DFT results

- TiC [Fm-3m], cleavage on the (100) plane, cut between atomic planes 2.16 Å apart, with Ti and C outermost on both sides: r²SCAN bonds cut per unit area of the cleavage plane 21.4 per nm², longitudinal elastic constant normal to the plane 531 GPa
- amorphous HfO2 with 6.7 OH/nm², MoF6 adsorbed, 1.19 nm² cell, gas at 10 Pa: transition-state theory on ωB97M-V//r2SCAN+rVV10 (remark: not checked against measurements; includes a rearrangement of the surface; one patch of a glass that a learned potential made) log₁₀ of the equilibrium fractional surface coverage of the undissociated molecule at 250 °C, reactions excluded 0.0
- pre-reaction complex for the gas-phase abstraction reaction ScBr3 + H → ScBr2 + HBr, doublet: ωB97X-D3(BJ) entropy difference ΔS vs. free reactants (298 K, 1 bar) -84.1 J/(mol K), Sc–H bond length (additional bond between the reactants) 1.97 Å, MBO(Sc–H) for the additional bond between reactants 1 and 2 0.49, net charge of the first reactant fragment from Hirshfeld population analysis 0.00 e, fragment spin population of reactant 1 0.65
- gas-phase dissociative electron attachment e⁻ + AlCl(NEt2) → AlCl⁻ + NEt2: ωB97M-V//ωB97X-D3(BJ) (remark: not checked against measurements) Eth (thermochemical, 0 K) 1.63 eV